We ran rev-vdW-DF2 on CH3CNHCH adsorbed on the Ru(10-15) surface (remark: some starts fell apart, so it may be short-lived) and found that its shortest bond from adsorbate C to surface Ru is 2.11 Å, its longest C-H bond length within the adsorbate is 1.11 Å, its longest C-N bond length within the adsorbate is 1.40 Å, its N-H bond length within the adsorbate is 1.03 Å and its C-C bond length within the adsorbate is 1.52 Å.